Calculated properties

gas-phase reaction Hf(N(CH3)2)4 → Hf(N(CH3)2)3 + N(CH3)2 / a collision-limit estimate on ωB97M-V//PBE0-D3(BJ) with Lindemann falloff (remark: not checked against measurements) / common logarithm of an upper bound to k in s⁻¹ at 300 °C, N2 bath gas at 100 Pa: -16.3
gas-phase reaction C2H6 → 2 CH3 / a collision-limit estimate on CCSD(T)//PBE0-D3(BJ) with Lindemann falloff (remark: not checked against measurements) / common logarithm of an upper bound to k in s⁻¹ at 300 °C, N2 bath gas at 100 Pa: -16.8
gas-phase reaction cyclo[C(CH3)(SiCl3)CHCHCHCH] → MeCp + SiCl3 / a collision-limit estimate on PBE0-D3(BJ) with Lindemann falloff (remark: not checked against measurements) / common logarithm of an upper bound to k in s⁻¹ at 300 °C, N2 bath gas at 100 Pa: -5.0
gas-phase reaction Al(CH3CH2CH2CH2)(CH3)2 → Al(CH3)2 + CH3CH2CH2CH2 / a collision-limit estimate on ωB97M-V//PBE0-D3(BJ) with Lindemann falloff (remark: not checked against measurements) / common logarithm of an upper bound to k in s⁻¹ at 300 °C, N2 bath gas at 100 Pa: -11.0
gas-phase reaction Co(CH2CHCH2)(CO)3 → Co(CO)3 + CH2CHCH2 / a collision-limit estimate on r2SCAN-D4//PBE0-D3(BJ) with Lindemann falloff (remark: not checked against measurements) / common logarithm of an upper bound to k in s⁻¹ at 300 °C, N2 bath gas at 100 Pa: -1.5
gas-phase reaction Ru(Me-amd)2(CO)2 → RuH(Me-amd)(CO)2 + CH3NC(CH3)NCH2, Me-amd: N,N'-dimethylacetamidinate / transition-state theory on PBE0-D3(BJ) with Lindemann falloff (remark: the same calculation in ωB97M-V missed its lab check on main-group rates; the saddle lies below the separated products; a bond opens before this saddle, over an unknown barrier) / common logarithm of an upper bound to k in s⁻¹ at 300 °C, N2 bath gas at 100 Pa: 1.0
gas-phase reaction Co(iPr-dad)2 → Co(iPr-dad) + iPr-dad, iPr-dad: 1,4-diisopropyl-1,4-diazabutadiene / a collision-limit estimate on ωB97M-V//PBE0-D3(BJ) with Lindemann falloff (remark: not checked against measurements; spin-contaminated; a ground state's spin is unsure) / common logarithm of an upper bound to k in s⁻¹ at 300 °C, N2 bath gas at 100 Pa: -6.2
the gas-phase reaction Al(C2H5)2Cp → Al(C2H5)Cp + C2H5 / a collision-limit estimate on CCSD(T)//PBE0-D3(BJ) with Lindemann falloff (remark: not checked against measurements) / common logarithm of an upper bound to k in s⁻¹ at 300 °C, N2 bath gas at 100 Pa: -7.3
gas-phase reaction BH2OH → BHOH + H / a collision-limit estimate on ωB97M(2)//PBE0-D3(BJ) with Lindemann falloff (remark: not checked against measurements) / common logarithm of an upper bound to k in s⁻¹ at 300 °C, N2 bath gas at 100 Pa: -25.9
gas-phase reaction Ir(acac)(cod) → Ir(cod) + acac, acac: acetylacetonate, cod: 1,5-cyclooctadiene / a collision-limit estimate on CCSD(T)//PBE0-D3(BJ) with Lindemann falloff (remark: not checked against measurements) / common logarithm of an upper bound to k in s⁻¹ at 300 °C, N2 bath gas at 100 Pa: -23.4
gas-phase reaction Al(CH3CH(CH2)CH3)2(Me-amd) → Al(CH3CH(CH2)CH3)(Me-amd) + CH3CH(CH2)CH3, Me-amd: N,N'-dimethylacetamidinate / a collision-limit estimate on ωB97M-V//PBE0-D3(BJ) with Lindemann falloff (remark: not checked against measurements) / common logarithm of an upper bound to k in s⁻¹ at 300 °C, N2 bath gas at 100 Pa: -11.5
gas-phase reaction Zn(C2H5)(hfac) → Zn(hfac) + C2H5, hfac: hexafluoroacetylacetonate / a collision-limit estimate on r2SCAN-D4//PBE0-D3(BJ) with Lindemann falloff (remark: not checked against measurements) / common logarithm of an upper bound to k in s⁻¹ at 300 °C, N2 bath gas at 100 Pa: -4.3
gas-phase reaction Al(CH3CH(CH2)CH3)2(CH3) → Al(CH3CH(CH2)CH3)(CH3) + CH3CH(CH2)CH3 / a collision-limit estimate on CCSD(T)//PBE0-D3(BJ) with Lindemann falloff (remark: not checked against measurements) / common logarithm of an upper bound to k in s⁻¹ at 300 °C, N2 bath gas at 100 Pa: -9.7
the gas-phase reaction WO2Cl → WOCl + O / a collision-limit estimate on ωB97M(2)//PBE0-D3(BJ) with Lindemann falloff (remark: not checked against measurements) / common logarithm of an upper bound to k in s⁻¹ at 300 °C, N2 bath gas at 100 Pa: -48.7
gas-phase reaction BH2N(CH3)2 → BH2N(CH2)(CH3) + H / a collision-limit estimate on ωB97M-V//PBE0-D3(BJ) with Lindemann falloff (remark: not checked against measurements) / common logarithm of an upper bound to k in s⁻¹ at 300 °C, N2 bath gas at 100 Pa: -18.3
gas-phase reaction TaH3Cp2 → TaHCp2 + H2 / a collision-limit estimate on CCSD(T)//PBE0-D3(BJ) with Lindemann falloff (remark: not checked against measurements; the products need a change of spin) / common logarithm of an upper bound to k in s⁻¹ at 300 °C, N2 bath gas at 100 Pa: 5.6
gas-phase reaction WOBr3 → WBr3 + O / a collision-limit estimate on ωB97M-V//PBE0-D3(BJ) with Lindemann falloff (remark: not checked against measurements) / common logarithm of an upper bound to k in s⁻¹ at 300 °C, N2 bath gas at 100 Pa: -43.1
gas-phase reaction CF2CO → CF2 + CO / a collision-limit estimate on PBE0-D3(BJ) with Lindemann falloff (remark: not checked against measurements) / common logarithm of an upper bound to k in s⁻¹ at 300 °C, N2 bath gas at 100 Pa: 4.9
gas-phase reaction Rh(MeCp)(chd) → Rh(chd) + MeCp, chd: 1,3-cyclohexadiene / a collision-limit estimate on r2SCAN-D4//PBE0-D3(BJ) with Lindemann falloff (remark: not checked against measurements; a structure keeps a stray imaginary mode) / common logarithm of an upper bound to k in s⁻¹ at 300 °C, N2 bath gas at 100 Pa: -18.4
gas-phase reaction WOI → WO + I / a collision-limit estimate on r2SCAN-D4//PBE0-D3(BJ) with Lindemann falloff (remark: not checked against measurements; spin-orbit coupling is treated only roughly; a ground state's spin is unsure) / common logarithm of an upper bound to k in s⁻¹ at 300 °C, N2 bath gas at 100 Pa: -21.7
gas-phase reaction cyclo[CH(CH2CH3)CH2CH2CH2CH2CH2] → cyclo[CH(CH2)CH2CH2CH2CH2CH2] + CH3 / a collision-limit estimate on ωB97M-V//PBE0-D3(BJ) with Lindemann falloff (remark: not checked against measurements) / common logarithm of an upper bound to k in s⁻¹ at 300 °C, N2 bath gas at 100 Pa: -14.9
gas-phase reaction RuCp2 → RuCp + Cp / a collision-limit estimate on CCSD(T)//PBE0-D3(BJ) with Lindemann falloff (remark: not checked against measurements) / common logarithm of an upper bound to k in s⁻¹ at 300 °C, N2 bath gas at 100 Pa: -33.3
gas-phase reaction CH3CHO → CH3 + HCO / a collision-limit estimate on ωB97M(2)//PBE0-D3(BJ) with Lindemann falloff (remark: not checked against measurements) / common logarithm of an upper bound to k in s⁻¹ at 300 °C, N2 bath gas at 100 Pa: -16.1
gas-phase reaction Al(CH3CH(CH2)CH3)2Br → Al(CH3CH(CH2)CH3)(CH3CHCH2)Br + CH3 / a collision-limit estimate on ωB97M-V//PBE0-D3(BJ) with Lindemann falloff (remark: not checked against measurements) / common logarithm of an upper bound to k in s⁻¹ at 300 °C, N2 bath gas at 100 Pa: -10.4
gas-phase reaction WCl4 → WCl3 + Cl / a collision-limit estimate on r2SCAN-D4//PBE0-D3(BJ) with Lindemann falloff (remark: not checked against measurements) / common logarithm of an upper bound to k in s⁻¹ at 300 °C, N2 bath gas at 100 Pa: -18.6
gas-phase reaction CoCl2 → CoCl + Cl / a collision-limit estimate on ωB97M(2)//PBE0-D3(BJ) with Lindemann falloff (remark: not checked against measurements) / common logarithm of an upper bound to k in s⁻¹ at 300 °C, N2 bath gas at 100 Pa: -25.4
gas-phase reaction CoI2 → CoI + I / a collision-limit estimate on PBE0-D3(BJ) with Lindemann falloff (remark: not checked against measurements; spin-orbit coupling is treated only roughly) / common logarithm of an upper bound to k in s⁻¹ at 300 °C, N2 bath gas at 100 Pa: -14.9
the gas-phase reaction NiF2 → NiF + F / a collision-limit estimate on r2SCAN-D4//PBE0-D3(BJ) with Lindemann falloff (remark: not checked against measurements; the program warned about an electronic state) / common logarithm of an upper bound to k in s⁻¹ at 300 °C, N2 bath gas at 100 Pa: -35.3
gas-phase reaction SiI3OH → SiI2OH + I / a collision-limit estimate on ωB97M(2)//PBE0-D3(BJ) with Lindemann falloff (remark: not checked against measurements) / common logarithm of an upper bound to k in s⁻¹ at 300 °C, N2 bath gas at 100 Pa: -9.9
gas-phase reaction Ir(hfac)(CO)2 → Ir(CO)2 + hfac, hfac: hexafluoroacetylacetonate / a collision-limit estimate on r2SCAN-D4//PBE0-D3(BJ) with Lindemann falloff (remark: not checked against measurements; spin-orbit coupling is treated only roughly) / common logarithm of an upper bound to k in s⁻¹ at 300 °C, N2 bath gas at 100 Pa: -21.4
the gas-phase reaction Co(EtCp)2 → Co(EtCp)(CH3) + cyclo[C(CH2)CHCHCHCH] / transition-state theory on ωB97M-V//PBE0-D3(BJ) with Lindemann falloff (remark: this method missed its lab check on main-group rates; a ground state's spin is unsure; a bond opens before this saddle, over an unknown barrier; the products need a change of spin) / common logarithm of an upper bound to k in s⁻¹ at 300 °C, N2 bath gas at 100 Pa: -10.4
gas-phase reaction Al(dmap)(CH3)2 → Al(dmap)(CH3) + CH3, dmap: 1-dimethylamino-2-propoxide / a collision-limit estimate on ωB97M(2)//PBE0-D3(BJ) with Lindemann falloff (remark: not checked against measurements) / common logarithm of an upper bound to k in s⁻¹ at 300 °C, N2 bath gas at 100 Pa: -15.2